Calculated properties

HfC (hafnium monocarbide) (space group #225), interstitial Ge (Ge$_{i}$)
functional: optB86b-vdW on r2SCAN geometries
remark: not checked against measurements; it pushes an atom of C off its site
solution energy of Ge relative to bulk Ge: 6.64 eV

B_C near the 4H-SiC(11$\bar{2}$0)/SiO$_{2}$ interface, 2.2 Å into the 4H-SiC from interface 1
functional: DFT (r2SCAN)
remark: one site in one model; includes a wider rearrangement of the stack; the same calculation in HSE06 missed its lab check
ε(+1/-1) − E$_{VBM}$, 4H-SiC: 0.75 eV

gas-phase dissociative electron attachment e⁻ + Si(OMe)3(dmae) → Si(OMe)2(dmae)⁻ (rearranged) + OCH3, dmae: 2-dimethylaminoethoxo
functional: B2GP-PLYP-D3(BJ)//ωB97X-D3(BJ)
remark: not checked against measurements
thermodynamic threshold (T = 0 K): 3.98 eV

isolated Zn adatom at the B-type step (triangular microfacet) on Hf(0001)
functional: transition-state theory on PBEsol
remark: the same calculation in r2SCAN+rVV10 missed its lab check on barriers
terrace hopping rate per path at 25 °C: 9.2e+08 s⁻¹
terrace hopping rate per path at 100 °C: 4.5e+09 s⁻¹
terrace hopping rate per path at 250 °C: 2.7e+10 s⁻¹
terrace hopping rate per path at 400 °C: 7.3e+10 s⁻¹

IrAl intermetallic (space group #221), vacancy-mediated Nb diffusion, on Al's site, paired with a vacancy of Al
functional: PBEsol on r2SCAN geometries
remark: not checked against measurements; may not be converged with the cell's size
vacancy–solute binding energy, positive for attraction: 0.31 eV

amorphous In-Ga-Zn oxide (In:Ga:Zn = 3:2:1), O atom (bonded to 1 In, 1 Ga and 1 Zn; 2.73 Å from the defect) at an O vacancy (charge +2; the missing O was bonded to 1 In, 2 Ga and 1 Zn; nearest metals In at 2.3 Å, Ga at 2.3 Å, Ga at 2.4 Å, Zn at 2.9 Å and Ga at 3.0 Å)
functional: LAK on r2SCAN geometries
remark: such values missed their lab check; a learned potential made the glass
C_Q (e²qQ/h) of ¹⁷O: 5.28 MHz

dissociative electron attachment to gas-phase Mn(CF3)(CO)5 forming CF3⁻ and Mn(CO)5
functional: PBE0-D3(BJ)//ωB97X-D3(BJ)
remark: not checked against measurements
thermodynamic threshold (T = 0 K): 0.68 eV

C-type yttrium(III) oxide, N-vacancy pair (N$_{O}$–V$_{Y}$), charge 0, spin 1, on the Y site with 6 O at a mean 2.28 Å, about C1 symmetry, nucleus: Y with 5 O at 2.16 to 2.29 Å and 1 N at 2.70 Å, 2.7 Å from the atom with the most spin
functional: PBEsol on HSE06 geometries
net spin within the atom's Voronoi cell: 0.026 electrons

one hydrogen atom introduced into the amorphous Ta$_{50}$C$_{25}$N$_{25}$ structure, in one cell, at the highest saddle of the easiest endless path, with nearby atoms Ta 1.76, Ta 1.80, Ta 1.81, N 1.97 Å away
functional: DFT (r2SCAN)
remark: a learned potential made the glass
Bader atomic charge q(H): -0.51 e
approximate partial atomic volume of hydrogen: 4.6 Å³
Δr$_{max}$ over all host atoms (found for N): 0.18 Å

non-crystalline GeO$_{2}$, one triplet O2 molecule, at one cell's lowest site, centred 3.07 Å from the nearest atom of the undisturbed glass, closest contact O to O 2.93 Å
functional: r2SCAN+rVV10
remark: not checked against measurements; a learned potential made the glass; the search can miss sites where the gas takes an electron or reacts
solution energy (relative to the free gas, negative if bound): -0.28 eV
ZPE correction to E$_{sol}$: 0.02 eV

gas-phase proton-transfer reaction NbF$_{2}$I$_{3}$ + HI → NbFI$_{4}$ + HF
functional: ωB97X-D3(BJ)
Δ$_{r}$S(298 K, 1 bar): -3.7 J/(mol K)
ZPE contribution to the enthalpy of reaction: 6.0 kJ/mol

Ge-O bond cleavage in Ge(OH)$_{3}$-OGe(OH)$_{3}$ by (COOH)2(aq), with Ge(OH)$_{3}$-OGe(OH)$_{3}$ as a model cluster for GeO$_{2}$, 3 further explicit waters, etchant at 1 mol/L, associative path
functional: PBE0-D3(BJ)/SMD//B3LYP-D4
remark: this method missed its lab check
ΔG‡(25 °C, largest rise from reactants or any earlier minimum): 49.3 kJ/mol
per-bond log10 TST rate (rate in s⁻¹) for 1 M etchant at T = 25 °C: 4.2

low-density a-InGaZnO$_{4}$ (ρ = 5.24 g/cm³), O atom (neighbours Ga at 1.87 Å (which has 4 O), Ga at 1.88 Å (4 O), In at 2.20 Å (5 O)), defect-free, quenched sample 8, 1 eV broadening, energy scale calibrated to ZnO's measured peak
functional: LAK with a full core hole on r2SCAN geometries
remark: such values missed their lab check; a learned potential made the glass
oxygen K-edge XAS onset (0.25 Mb cross-section threshold): 532.08 eV
center of gravity of the O K-edge absorption from 528 to 548 eV: 538.34 eV
oxygen K-edge absorption peak energy (1st of 3 peaks): 534.8 eV
position of the 2nd of 3 oxygen K-edge absorption peaks: 542.4 eV
O K-edge XANES peak position (peak 3 of 3): 546.3 eV

gaseous Ta(OH)2, name: dihydroxotantalum
functional: binary-encounter-Bethe (BEB) theory on G0W0 levels//ωB97X-D3(BJ)
remark: not checked against measurements; a ground state's spin is unsure
maximum total ionisation cross section by electron impact: 10.5 Å²
electron ionization (EI) cross-section peak energy: 68 eV

gaseous RhCp(C2Me2), name: (2-butyne)(cyclopentadienyl)rhodium
functional: G0W0@ωB97X-D3(BJ)//ωB97X-D3(BJ)
remark: not checked against measurements
binding energy of occupied level 19 counted down from the HOMO, degenerate levels counted once: 21.3 eV
binding energy of occupied level 20 counted down from the HOMO, degenerate levels counted once: 22.6 eV
binding energy of occupied level 21 counted down from the HOMO, degenerate levels counted once: 23.1 eV
binding energy of occupied level 22 counted down from the HOMO, degenerate levels counted once: 24.4 eV
binding energy of occupied level 23 counted down from the HOMO, degenerate levels counted once: 27.1 eV

rhombohedral bismuth(III) telluride (space group #166), interstitial Mo (Mo$_{i}$)
functional: r2SCAN+rVV10
net atomic charge of Mo from Bader analysis, defect charge state +3: 0.91 e